Computed values

According to DFT-HSE06, Ba3ZnP2O in P4/mmm (at 3 GPa) has a computed smallest direct gap of 1.095 eV and a hole mass (harmonic mean over directions) of 0.342 m_e.
According to DFT-PBEsol, MgMnRhPt in F-43m, #216 has a volume of 14 Å³/atom.
At the DFT-r2SCAN level, PbZn3SSe3 in P3m1, #156 shows a hole mass (harmonic mean over directions) of 0.511 m_e.
According to DFT-PBEsol, AuSi4Sb2 in C2/m, #12 (+2% biaxial strain parallel to (001)) has a density of states within about 0.2 eV of the Fermi level of 0.420 states/eV per atom, an energy relative to the unstrained cell of 8.209 meV/atom and a mean in-plane stress, positive in tension of 2.873 GPa.
At the PET-OMat-S (machine-learned potential) level, Na2SiMoN4 in I-4, #82 (keeping the Na2GeMoN4 lattice) shows a shear modulus (Hill average) of 49.93 GPa, a Young's modulus (Hill average) of 119.3 GPa, an elastic constant C11 of 126.9 GPa, an elastic constant C12 of 13.59 GPa, an elastic constant C13 of 47.87 GPa and an elastic constant C33 of 117.5 GPa.
At the MACE-MPA-0 (machine-learned potential) level, V2Cr2C3 in C2/m, #12 shows a bulk modulus of 260 GPa.
According to optB86b-vdW, BaMgYTaO6 in F-43m, #216 has a mean electron mass of 0.71 m_e.
According to EAM (force field), Co2Pt2NiAl in C2/m, #12 (under uniaxial strain of +3% in the [001] direction) has a volume of 13 Å³/atom.
According to r2SCAN+rVV10, RuIrCu2Al2 in Fmm2, #42 has a volume of 13 Å³/atom.
According to DFT-r2SCAN, LiCuBi2Se4 in P2/m, #10 has a density of 7.203 g/cm³, a mean distance to the nearest neighbour of 2.791 Å, a lattice constant a of 6.874 Å, a lattice constant b of 4.068 Å, a lattice constant c of 7.067 Å and a β of the conventional cell of 110.2 °.
At the DFT-PBEsol level, Fe5Pt2PdNi2 in P4/mmm, #123 (+1.2% biaxial strain parallel to (100)) shows a density of states within about 0.2 eV of the Fermi level of 0.720 states/eV per atom, a spin polarisation near the Fermi level of -49.52 %, a largest spin moment on one atom of 2.787 μB and a mean in-plane stress, positive in tension of 5.036 GPa.
According to DFT-HSE06, Co3Ag3Sn2 in P-4m2, #115 has a density of states within about 0.2 eV of the Fermi level of 0.211 states/eV per atom, a spin polarisation near the Fermi level of 3.84 % and a largest spin moment on one atom of 1.948 μB.
According to r2SCAN+rVV10, Zr2NbMo3 in R-3m, #166 has a volume of 19 Å³/atom.
According to PET-MAD-S 1.6 (machine-learned potential), Li2CaAg2As2 in R-3m, #166 (under uniaxial strain of +0.75% in the [0001] direction) has an energy relative to the unstrained cell of 0.238 meV/atom and a uniaxial stress, positive in tension of 0.570 GPa.
According to DFT (LDA), NiRu7 in P-6m2, #187 (-0.5% biaxial strain parallel to (10-10)) has a density of states within about 0.2 eV of the Fermi level of 1.113 states/eV per atom.
At the DFT-HSE06 level, ZnIn2GeAs4 in I-42m shows a computed smallest direct gap of 0.647 eV and a hole mass (harmonic mean over directions) of 0.099 m_e.